Computed values

- La$_2$Ge$_2$VN$_5$ (P-42$_1$m, tetragonal): r²SCAN density 5.59 g/cm³, energy above competing phases 107 meV/atom, cohesive energy 5.40 eV/atom
- Hg$_2$GeBi$_4$ (Pm, monoclinic): r²SCAN+rVV10 density 9.86 g/cm³, states at Fermi level 0.14 per eV per atom
- CaMnHf2Se6 (R3): r²SCAN density 6.09 g/cm³, energy above competing phases 81 meV/atom, cohesive energy 4.83 eV/atom
- Rb$_3$AgO(NO$_3$)F (P-62m, hexagonal), treated as non-magnetic: r²SCAN density 3.89 g/cm³, cohesive energy 3.49 eV/atom
- copper gallium rhodium sulfide CuGa$_2$RhS$_5$ (P1, triclinic): r²SCAN+rVV10 density 4.54 g/cm³, energy above competing phases -3 meV/atom, cohesive energy 4.22 eV/atom
- calcium copper nitride CaCuN (P4$_2$/mmc, tetragonal): r²SCAN density 4.31 g/cm³, energy above competing phases -62 meV/atom, cohesive energy 4.25 eV/atom
- lanthanum indium nitride La$_2$In$_3$N$_5$ (Cmc2$_1$, orthorhombic): r²SCAN density 6.77 g/cm³, energy above competing phases 19 meV/atom, cohesive energy 4.55 eV/atom
- indium tantalum oxide In$_2$TaO$_5$ (P1, triclinic): r²SCAN density 7.38 g/cm³, energy above competing phases 52 meV/atom, cohesive energy 5.68 eV/atom
- tungsten oxide WO$_2$ (P4$_2$/mnm, tetragonal): r²SCAN+U density 10.23 g/cm³, energy above competing phases -7 meV/atom, states at Fermi level 0.05 per eV per atom [expt.: WO2 (P21/c): density 10.8 g/cm³]
- Ba$_3$P$_2$F$_4$ (P2/c, monoclinic): r²SCAN density 4.33 g/cm³, energy above competing phases 24 meV/atom, cohesive energy 4.92 eV/atom
- lanthanum scandium indium nitride LaSc$_3$InN$_5$ (C2/m, monoclinic): r²SCAN density 5.89 g/cm³, energy above competing phases 57 meV/atom, cohesive energy 5.81 eV/atom
- ScHf2N (P2/m): r²SCAN density 10.20 g/cm³, energy above competing phases 17 meV/atom, states at Fermi level 0.40 per eV per atom